According to r2SCAN+rVV10, tetragonal Ca$_4$P$_2$Te [I-42d, tetragonal] (at 600 K) has a lattice thermal conductivity κ$_L$ of 1.1 W/(m·K), a k$_L$ (no isotope scattering) of 1.1 W/(m·K), a lattice thermal conductivity at a crystallite size of 100 nm of 1.0 W/(m·K), a phonon thermal diffusivity of 0.69 mm²/s, an isochoric heat capacity Cv of 1.60 MJ/(m³ K) and a heat-capacity-weighted phonon–phonon linewidth in per cent of frequency of 4.6. According to r2SCAN and r2SCAN+rVV10, SrHI [P4/nmm] has an electronic contribution to the dielectric constant of 4.04, an ε$_{ion}$ of 4.06, a refractive index (RI) of 2.01, an optical anisotropy Δn of 0.000, an electronic zero-frequency reflectivity R(0) of 0.113 and an α$_e$ of 9.33 Å³ per formula unit.